{"compound": "C15 ScAl2", "method": "r²SCAN", "electronic density of states near the Fermi level (within about 0.2 eV) [states/eV per atom]": 0.578}
{"compound": "Zr4SnC2Sb", "space_group": "P-6m2", "system": "at 9 GPa", "method": "HSE", "electronic density of states near the Fermi level (within about 0.2 eV) [states/eV per atom]": 0.308}
{"compound": "La2Au6Zn", "space_group": "P-3m1", "method": "HSE", "electronic density of states near the Fermi level (within about 0.2 eV) [states/eV per atom]": 0.361}
{"compound": "Mo1 Se3 Te3 W2", "space_group": "P3m1", "method": "DFT-LDA", "electronic density of states near the Fermi level (within about 0.2 eV) [states/eV per atom]": 0.377}